* amorphous HfO2 surface at a coverage of 6.7 OH per nm², surface O atom (bonded to 2 H and Hf; donating an H bond to O; 1.0 Å below the adsorbate-free surface's top heavy atom) beside reacted HF (split into F (on Hf) and H (on O)), 0.84 nm⁻² coverage: r2SCAN+rVV10 (remark: one small patch, and a learned potential made the glass; other products may be lower) smallest bond length d(O–H) 0.96 Å, largest bond length d(O–H) 1.00 Å, bonded O–Hf distance 2.32 Å, d(H···O) of the donated H-bond 1.70 Å
* amorphous Al2O3 surface at a coverage of 7.2 OH per nm², surface O atom (bonded to 2 H and Al; donating an H bond to O; level with the adsorbate-free surface's top heavy atom) beside reacted CF3COOH (split into C2F3O2 (on Al) and H (on O)), 0.90 nm⁻² coverage: r2SCAN+rVV10 (remark: one small patch, and a learned potential made the glass; the surface is metastable, as it has a lower form; other products may be lower) smallest bond length d(O–H) 0.97 Å, largest bond length d(O–H) 1.01 Å, bonded O–Al distance 1.91 Å, d(H···O) of the donated H-bond 1.62 Å